compound, case, theory, remark, energy of the segregated solute minus that of the solute on a substitutional site in bulk CoSi₂ [eV]
As in place of Si at the coincident-lattice interface between the Si-terminated (111) face of CoSi₂ and the N-terminated (000-1) face of wurtzite AlN, "solute in place of Si, 1.0 Å away from the interface plane, areal density one solute per 1.10 nm², 9:13 cell matching, rotation angle 13.9°, AlN in-plane strains of 0.7% and 0.7%", r²SCAN, "not checked against measurements; an idealized interface, with no sites tried inside the AlN", 0.31